compound & symmetry & system & method & remark & result & experiment \\
\hline
SmFe2Co2B & Cmm2 & - & r2SCAN & 4f moments left out & net magnetization 0.00 Bohr magnetons per atom & SmFe2Co2B (P6/mmm): saturation moment per atom 1 μB \\
Al2CS & I-42d & Pd on Al's site & the study of a defect (r2SCAN, against HSE06's band edges, with one trapped carrier's self-interaction removed) & - & defect formation energy E_f (E_F at midgap, most favorable chemical potentials) 3.91 eV & - \\
iron platinum selenide Fe7PtSe16 & R-3 & - & r2SCAN & the magnetic order is undecided & largest atomic magnetic moment 0.18 Bohr magnetons; magnetisation μ_0M 0.03 T; magnitude of the spin polarisation of the Fermi-level density of states 37 %; energy change from FM to the most stable non-FM ordering 2 meV per magnetic atom & - \\
manganese indium germanide Mn2In2Ge & P-3m1 & - & r2SCAN & - & net magnetization 0.00 Bohr magnetons per atom & - \\
Pb3Te2Br2 & C2/m & - & r2SCAN+rVV10 & - & E_f -0.68 eV/atom & - \\
low quartz (SiO2) & - & - & r2SCAN & - & net magnetization 0.00 Bohr magnetons per atom & - \\
ordered In0.5Al0.5N & Pmc21 & Ca_Al center & r2SCAN, against HSE06's band edges & - & acceptor level position above E_v 0.72 eV; deepest defect level measured from the nearest band edge 0.72 eV & - \\
zinc iron tungsten nitride Zn17FeW18N36 & C2/m & (001) facet & r2SCAN & - & surface energy 1.88 J m-2 & - \\
pyrochlore Gd2Ti2O7 & - & - & HSE06 & - & largest atomic magnetic moment 6.83 Bohr magnetons; magnetisation μ_0M 0.00 T; energy change from FM to the most stable non-FM ordering -2 meV per magnetic atom & ordered moment 1.9 μB (pyrochlore, for Gd, 0.25 K, less ordered Gd sublattice (1/4 of sites), 4-k model, neutron diffraction) \\
YTa(AsO4)2(SO4) & Cc & - & r2SCAN & - & calculated E_gap 3.99 eV & - \\
CaBe2Ge2-type LaNi2As2 & - & (112) facet & r2SCAN & - & O adsorption energy (r2SCAN) -0.49 eV; C adsorption energy (r2SCAN) 2.35 eV; r²SCAN adsorption energy difference ΔE_C* − ΔE_O* 2.84 eV & - \\
scandium tantalum cobalt boride Sc2TaCo5B2 & P4/mbm & - & revTPSS & - & E_f -0.53 eV/atom & - \\
strontium magnesium fluoride SrMg2F6 & P-31m & - & r2SCAN & - & E_f -3.95 eV/atom & - \\
nickel palladium silicide NiPdSi & P-62m & (11-21) facet & RPBE & - & H adsorption energy (RPBE) -0.50 eV; S adsorption energy (RPBE) -1.33 eV; DFT-RPBE ΔΔE_ads(H − S) 0.84 eV & - \\
hafnium titanium nitride HfTi2N2 & Immm & O_i center & r2SCAN & - & binding energy (BE) of one additional O atom 4.59 eV; ΔV_rel(O_i) -1.0 Å³; total magnetic moment of the cell with one extra O atom relative to the pristine cell 0.00 Bohr magnetons & - \\
strontium aluminum oxide Sr12Al14O33 & I-4 & - & r2SCAN & - & net magnetization 0.00 Bohr magnetons per atom & - \\
tantalum rhenium boride Ta2ReB2 & P4/mbm & - & r2SCAN & - & shear modulus G 219 GPa; Young modulus 534 GPa & - \\
Bi4GeTe7 & P-3m1 & - & r2SCAN+D4 & - & calculated E_gap 0.85 eV & band gap 0.21 eV (electrical resistivity) \\
Sr2Ni9Ga & Cmmm & - & r2SCAN & - & E_f -0.07 eV/atom & - \\
cobalt nitride Co8N & Fm-3m & (111) facet & r2SCAN & - & vacuum work function 5.17 eV & - \\
lanthanum germanide La4Ge7 & C2221 & - & r2SCAN & - & compression modulus 68 GPa & - \\
BaCdSe2 & Pnma & - & DD-r2SCANH with spin-orbit coupling & - & calculated E_gap 2.51 eV & - \\
Ba2Mg17 intermetallic & R-3m & - & r2SCAN+rVV10 & - & volumetric mass density 2.27 g/cc; energy relative to competing phases -13 meV/atom; crystal binding energy relative to isolated atoms 1.93 eV/atom; D(E_F) 0.51 per eV per atom & - \\
scandium molybdenum oxide ScMoO2 & C2/c & (111) facet & r2SCAN+U+rVV10 & - & surface energy 1.12 J m-2 & - \\